First-principles data

compound & symmetry & case & theory & calculated band-gap energy [eV] \\
\hline
Al$_{4}$GaIn$_{3}$As$_{8}$ & P$\bar{4}$2m, tetragonal & - & HSE06 & 1.58 \\
Ti$_{2}$Se$_{5}$ & P1, triclinic & - & r²SCAN+rVV10 & 0.00 \\
Ga$_{2}$Mo$_{5}$ & Pmmm, orthorhombic & non-spin-polarized & r2SCAN & 0.00 \\
GaInTe$_{2}$ & I4/mcm, tetragonal & - & LDA & 0.00 \\